Calculated properties

| Compound | System | Method | Result |
|---|---|---|---|
| first-order saddle point on the gas-phase potential energy surface for HF + SiCl(OSiH₃)₃ → HCl + SiF(OSiH₃)₃ | singlet path; second reactant: a molecular model of a chloride; surface modeled: silica | ωB97X-D3(BJ) | H-F distance (breaking bond) 1.03 Å; H-F Mayer bond order (breaking bond) 0.66; Si-Cl distance (breaking bond) 2.44 Å; Si-Cl Mayer bond order (breaking bond) 0.62; H-Cl distance (forming bond) 1.71 Å; H-Cl Mayer bond order (forming bond) 0.31 |
| transition state for the protolysis reaction WF₆ + HN(CH₃)₂ → W(N(CH₃)₂)F₅ + HF in the gas phase | reaction path with 2S+1 = 1 | ωB97X-D3(BJ) | H-F distance (forming bond) 1.01 Å; H-F Mayer bond order (forming bond) 0.74 |
| reactant complex of the gas-phase reaction MoOF4 + cyclo[NHSiH2NHSiH2] → MoO(cyclo[NSiH2NHSiH2])F3 + HF | singlet; second reactant: a molecular model of a silazane ring of two Si; surface modeled: silicon nitride | ωB97X-D3(BJ) | H-F distance (bond that the reaction forms) 2.41 Å; H-F Mayer bond order (bond that the reaction forms) 0.00 |
| first-order saddle point on the gas-phase reaction path from WF₆ + Si(OH)(OSiH₃)₃ to W(OSi(OSiH₃)₃)F₅ + HF | singlet path; second reactant: a molecular model of a lone silanol; surface modeled: silica | ωB97X-D3(BJ) | H-F distance (forming bond) 1.08 Å; H-F Mayer bond order (forming bond) 0.60 |
| exit-channel complex of the protolysis MoOF₄(g) + HCl(g) → MoOClF₃(g) + HF(g) | in the singlet electronic state | ωB97X-D3(BJ) | H-F distance (bond that the reaction forms) 0.94 Å; H-F Mayer bond order (bond that the reaction forms) 0.92 |
| first-order saddle point on the gas-phase potential energy surface for MoOF₄ + HOSiH₂OSiH₂OH → MoO(OSiH₂OSiH₂OH)F₃ + HF | singlet path; second reactant: a molecular model of a pair of neighbouring silanols; surface modeled: silica | ωB97X-D3(BJ) | H-F distance (forming bond) 1.20 Å; H-F Mayer bond order (forming bond) 0.42 |
| gas-phase complex formed by MoOF₄ and Si(NH₂)₄ before they react to give MoO(NHSi(NH₂)₃)F₃ with loss of HF | singlet; second reactant: a molecular model of an amino group; surface modeled: silicon nitride | ωB97X-D3(BJ) | H-F distance (bond that the reaction forms) 2.52 Å; H-F Mayer bond order (bond that the reaction forms) 0.00 |
| transition state of the gas-phase reaction MoOF4 + cyclo[NHSiH2NHSiH2] → MoO(cyclo[NSiH2NHSiH2])F3 + HF | singlet path; second reactant: a molecular model of a silazane ring of two Si; surface modeled: silicon nitride | ωB97X-V | H-F distance (forming bond) 1.15 Å; H-F Mayer bond order (forming bond) 0.52 |
| MoF₆ + H₂O₂ → Mo(OOH)F₅ + HF TS (protolysis, gas phase) | reaction path with 2S+1 = 1 | ωB97X-D3(BJ) | H-F distance (forming bond) 1.09 Å; H-F Mayer bond order (forming bond) 0.58 |
| reactant complex of the gas-phase reaction MoF6 + cyclo[NHSiH2NHSiH2] → Mo(cyclo[NSiH2NHSiH2])F5 + HF | singlet; second reactant: a molecular model of a silazane ring of two Si; surface modeled: silicon nitride | ωB97X-D3(BJ) | H-F distance (bond that the reaction forms) 2.12 Å; H-F Mayer bond order (bond that the reaction forms) 0.00 |
| the gas-phase reaction NH3 + SiF(OSiH3)3 → HF + Si(NH2)(OSiH3)3 | second reactant: a molecular model of a fluoride; surface modeled: silica | ωB97X-D3(BJ) | H-F distance (new bond in the first product) 0.93 Å; H-F Mayer bond order (new bond in the first product) 0.97; Si-N distance (new bond in the second product) 1.70 Å; Si-N Mayer bond order (new bond in the second product) 1.31; Hirshfeld charge on the Si at the reaction site in the second product 0.58 e |
| MoOF₄ + HI → MoOF₃I + HF TS (protolysis, gas phase) | reaction path with 2S+1 = 1 | ωB97X-D3(BJ) | H-F distance (forming bond) 1.19 Å; H-F Mayer bond order (forming bond) 0.39 |